First-principles data

r2SCAN meta-GGA run on NiRhAs6 in C2/m, no. 12 finished: PDOS(EF) of nickel 3d orbitals per eV per atom of Ni = 0.83, PDOS(EF) of rhodium 4d orbitals per eV per atom of Rh = 0.39, PDOS(EF) of arsenic 4s orbitals per eV per atom of As = 0.068, PDOS(EF) of arsenic 4p orbitals per eV per atom of As = 0.22
r²SCAN+rVV10 run on MgGaTe3 in P21/m, no. 11 finished: DOS at the Fermi level = 0.16 per eV per atom
r²SCAN shifted to the HSE06 gap run on Sr2InTaO6 in I4/m, no. 87 finished: direct-transition absorption onset at α = 1 × 10⁴ cm⁻¹ = 6.23 eV, computed E_onset − Eg = 0.31 eV, direct-transition absorption onset at α = 10 × 10⁴ cm⁻¹ = 6.34 eV, 589 nm absorption coefficient due to k-conserving transitions = 0.00 per μm, ideal solar cell efficiency η (thickness L = 0.5 μm, direct absorption) = 0.0 %
r2SCAN meta-GGA run on ZnScF5 in C2/c, no. 15 finished: electric field gradient (EFG) Vzz at zinc nuclei = -7.14 ×10²¹ V/m², EFG asymmetry (Zn) = 0.06, abs(CQ) for Zn = 21.1 MHz, Zn NQR frequency ν_NQR (highest line) = 6.31 MHz, electric field gradient (EFG) Vzz at scandium nuclei = 3.33 ×10²¹ V/m², EFG asymmetry (Sc) = 0.60
r2SCAN meta-GGA run on infinite-layer SrCuO2 in P4/mmm finished: conduction-band density-of-states effective mass = 1.7 mₑ, conduction band effective density of states Nc at 300 K = 5.8e+19 cm^-3, splitting between the lowest CB and the next like-spin CB = 3.94 eV, hole eff. mass = 0.47 mₑ, hole DOS mass mdh = 3.7 mₑ, effective valence band density of states (300 K) = 1.8e+20 cm^-3
r2SCAN meta-GGA run on Cu3SeS in P63mc, no. 186 finished: ε1 at 633 nm = 4.3, absorptive part ε2 of the complex permittivity for 633 nm light = 0.95
r2SCAN meta-GGA run on Sc3Ru3SiP2 in P-62m, no. 189 finished: ε1 at 633 nm = 9.1, absorptive part ε2 of the complex permittivity for 633 nm light = 26
r2SCAN meta-GGA run on Ca2Au3Sb in Pmm2 finished: B0 = 63 GPa
r2SCAN meta-GGA run on Zr2Rh in Pnma, no. 62 finished: ρλ figure of merit along the worst transport axis = 30.2 ×10⁻¹⁶ Ω m²
r2SCAN meta-GGA run on BaMg9In3 in C2/m finished: DOS at the Fermi level = 0.34 per eV per atom
r2SCAN meta-GGA run on HfCrB2 in Amm2 finished: B0 = 237 GPa
r2SCAN meta-GGA run on CsMgNpF6 in Imma finished: Mg–F nearest-neighbor distance = 1.99 Å, Np–F nearest-neighbor distance = 2.34 Å, Cs–F nearest-neighbor distance = 3.01 Å